DFT results

r2SCAN with HSE06 band edges gives the W_i defect in O4 Si1 Zr1 (I4_1/amd) (remark: a lower state may be missing; the carriers may be the host's own; a charge may not be stable) a lower limit of the stable charge states of -4 e.

HSE06 on r2SCAN geometries predicts that an O atom (bonded to 1 In, 1 Ga and 2 Zn at 1.93 to 2.12 Å) in amorphous In-Ga-Zn-O (In:Ga:Zn = 1:3:6) (no defects, quench #4) (remark: such values missed their lab check; a learned potential made the glass) has an oxygen-17 quadrupolar coupling C_Q of -1.78 MHz.

DD-r2SCAN gives In on As's site in CuAu-I ordered InGaAs2 (P-4m2) (net spin 1 μB at charge +1 and 0 μB at charge 0) a mass-weighted lattice relaxation ΔQ between the +1 and 0 charge states of 4.38 amu^½ Å and a peak atomic displacement for the +1/0 charge-state pair of 0.21 angstrom.

r2SCAN+rVV10 predicts that bis(ethylcyclopentadienyl)ruthenium adsorbed on a full inhibitor layer of butyltrihydroxysilane (bound by Si(nBu)(OH)3 + H* → SiC4H11O2* + H2O; 2.8 per nm²), less one molecule per cell, on amorphous SiO2 with 4.1 OH per nm² (1.45 nm² cell) (remark: not checked against measurements; one patch of a glass that a learned potential made; the slab has a lower form) has a molecular adsorption energy (negative if bound) of -1.04 eV.

r2SCAN-D4//ωB97X-D3(BJ) predicts that the gas-phase dissociative ionization e⁻ + SiHMe(OEt)2 → SiH(OEt)2⁺ + CH3 + 2 e⁻ (remark: not checked against measurements) has a thermodynamic threshold (T = 0 K) of 10.00 eV.

r2SCAN ΔSCF on HSE06 geometries predicts that a Si atom (bonded to 2 Si at 2.34 to 2.35 Å and 2 Ge at 2.38 to 2.39 Å; 6.7 Å into the Si0.75Ge0.25 from the interface) in a stack of film of SiO2 on (110) Si0.75Ge0.25 fully strained to Si (remark: atoms' shifts narrowly missed their lab check; one small model of the interface; the frozen core made Si's shifts 12% too large in test molecules) has a core-level shift (CLS) of Si 2p from its mean binding energy at interior sites of the Si0.75Ge0.25 of 0.04 eV.

PBEsol ΔSCF on r2SCAN+rVV10 geometries gives an Al atom (in C4H10AlO; bonded to O and C, and to Si of the surface) of reacted AlMe2(OiPr) (split into C4H10AlO (on Si) and CH3 (on Si)) on clean Si(100)-p(2×2) surface with asymmetric dimers (0.85 nm⁻² coverage) (remark: its lab check passed, but had no case like this; its calibration, in a metal, may not carry over; other products may be lower) an Al 2p3/2 BE (vs. E_vac of the adsorbate-free surface, one-point calibration to experiment) of 79.06 eV.

optB88-vdW//rev-vdW-DF2 predicts that the reaction Al(CH3CH(CH2)CH3)3(g) + Co(acac)2(g) → CoAl(s) + 3 CH3C(CH2)CH3(g) + 2 CH3CCH(g) + 4 CO(g) + 9/2 H2(g) (acac: acetylacetonate) (remark: this method missed its lab check, putting depositions too far uphill) has a ΔE_elec of reaction of 10.11 eV, a thermodynamic driving force as ΔG of reaction at 200 °C, each gas at 1 bar of 0.40 eV, a thermodynamic driving force as ΔG of reaction at 300 °C, each gas at 1 bar of -1.30 eV and a thermodynamic driving force as ΔG of reaction at 400 °C, each gas at 1 bar of -3.01 eV.

r2SCAN+rVV10 gives a surface Hf atom (bonded to 5 O, and to O of the adsorbate; 2.4 Å below the adsorbate-free surface's top heavy atom) beside intact adsorbed CF3COOH on a-HfO2 with OH coverage of 6.7 nm⁻² (0.84 nm⁻² coverage) (remark: one small patch, and a learned potential made the glass; at best metastable, as a reacted form is lower; a bond of the surface opens) a min. Hf-O bond distance of 1.98 angstrom, a largest bonded Hf–O distance of 2.20 angstrom and a substrate–adsorbate bond distance d(Hf–O) of 2.18 angstrom.

r2SCAN-D4//ωB97X-D3(BJ) gives O atom loss from gaseous H2NO to form NH2 (remark: not checked against measurements) a bond strength (BDE, 0 K) of 3.92 eV.

ωB97X-D3(BJ) predicts that the gas-phase protolysis RhCp(CO)2 + N2H4 → Rh(NH2NH)(CO)2 + CpH has a ΔS of reaction at 1 bar and 298 K of 6.6 J/(mol K) and a change in zero-point energy on reaction of -1.7 kJ mol⁻¹.

LDA gives wurtzite GaN doped with 4.17% Y on the cation sites (stress-free, one Ga46Y2N48 SQS, homogeneous ferroelectric reversal along the path through the layered-hexagonal nonpolar reference) (remark: the same calculation in r2SCAN+rVV10 missed its lab check; real films switch at far lower fields) an ideal coercive field from the steepest point of the switching energy profile, forward of 39.0 MV/cm and an intrinsic switching field from the maximum slope of the energy path, backward of 39.0 MV/cm.

r2SCAN+rVV10 gives monoclinic (P21/c) HfO2 with uncompensated vacancies on 6.25% of the O sites (stress-free, Hf32O60 cell) (remark: not checked against measurements) a pseudocubic lattice parameter, shortest axis of 5.077 angstrom, a length of the middle pseudocubic axis of 5.188 angstrom and a length of the longest pseudocubic cell edge of 5.217 angstrom.

r2SCAN gives the Bi_Zn defect in wurtzite ZnO (q = +1) an off-centre shift of bismuth relative to the lattice site of 0.00 angstrom.

LC-ωPBE-D3(BJ)/SMD//B3LYP-D4 predicts that Si–Si bond cleavage by aqueous HF2⁻ at the (100)-like SiH2-Si edge site of the H-terminated Si10 cage cluster (3 additional explicit water molecules, 1 M etchant, associative mechanism) (remark: this method missed its lab check; the change with temperature is unreliable; rough, as its top isn't a saddle; B3LYP-D4 and ωB97M-V disagree, so the saddle may be misplaced) has a lg(k/s⁻¹) per bond from Eyring theory at 80 °C and c(etchant) = 1 mol/L of -6.6.

optB88-vdW//r2SCAN+rVV10 gives the reaction Ru(tmm)(CO)3 → RuC7H6O3* (in which the surface's Si-N bond parts; Ru(tmm)(CO)3 = tricarbonyl(trimethylenemethane)ruthenium) on amorphous Si3N4 bearing 4.3 fluorine atoms and 4.3 NH groups per square nanometer (1.16 nm² periodic slab model) (remark: r2SCAN+rVV10 missed its lab check on barriers; its edge-sharing tetrahedra may be unusually reactive; one patch of a glass that a learned potential made; the slab has a lower form) an activation barrier from the adsorbed state of 2.01 eV and a transition-state energy relative to the separated reactants of 1.19 eV.

rev-vdW-DF2 gives cyclo[C(C(CH2)(CH3))CHCHC(CH3)CHCH]/Ru(10-15) adsorption system (remark: this method missed its lab check) an adsorption energy (negative values indicate binding) of -4.01 eV and a formation energy relative to CH4(g) and H2(g) of 5.95 eV.

r2SCAN+rVV10 on rev-vdW-DF2 geometries predicts that an ordered monolayer of the phosphonic acid C11H25O3P (R-PO(OH)2 → RPO3H* + H*, R = undecyl, H* on a surface anion) on unmodified WO3(001) in the monoclinic phase (remark: this kind of calculation missed its lab check; at one density or more, protons moved, so the layer isn't quite the equation's product) has a most favorable packing density by energy per molecule (1.84 or 3.69) of 3.69 molecules/nm².

r2SCAN-D4/SMD//B3LYP-D4 with no outer waters and a literature proton hydration energy gives the aqueous-phase conversion of [CrF4(H2O)2]⁻ to [CrF4(OH)(H2O)]²⁻ with release of H⁺ (remark: the same calculation in ωB97M-V/SMD missed its lab check; the method's mean absolute error on like measurements is 4.0 log units) a pK_a at 25 °C of 13.6.

PW6B95-D3(BJ)//ωB97X-D3(BJ) gives the gas-phase reaction H2O + SiF(OSiH3)3 → HF + Si(OH)(OSiH3)3 (second reactant: a molecular model of a fluoride; surface modeled: silica) (remark: not checked against measurements) a H(TS) − H(separated reactants) at 298 K on the singlet (S = 0) surface of 101.1 kJ mol⁻¹.

HSE06-D3//r2SCAN+rVV10 predicts that SiF4 adsorbed on hydroxylated bixbyite Y2O3(111), with 3.1 bridging OH per nm² (coverage 0.52 per nm², intact) (remark: not checked against measurements) has an E_ads (negative for stable adsorption) of -2.57 eV.

PBEsol ΔSCF on r2SCAN+rVV10 geometries predicts that a C atom (in C4H10AlO; bonded to H, O and 2 C) of reacted AlMe2(OiPr) (split into C4H10AlO (on Rh) and CH3 (on Rh)) on bare Rh(111) slab (1.01 nm⁻² coverage) (remark: its lab check passed, but had no case like this; other products may be lower) has a C 1s binding energy (referenced to the Fermi level, calibrated to one measured line) of 286.14 eV.

r2SCAN on HSE06 geometries predicts that Si on Ga's site next to a vacancy of Ga in wurtzite GaN (P63mc) (charge -1, spin 1/2, about C1 symmetry, nucleus: Ga with 4 N at 1.94 to 1.96 Å, 4.74 Å from the atom with the most spin) has a ⁶⁹Ga nuclear quadrupole coupling eQV_zz/h of 3.01 MHz and a net unpaired spin inside the atomic Voronoi polyhedron of 0.003 electrons.

PBEsol ΔSCF on r2SCAN+rVV10 geometries gives a C atom (bonded to 3 H and N; one of 8 alike) of intact adsorbed Zr(NMe2)4 on bare α-Al2O3(0001) (coverage 0.73 per nm²) (remark: its lab check passed, but had no case like this) a C 1s BE (vs. E_vac of the adsorbate-free surface, one-point calibration to experiment) of 290.64 eV.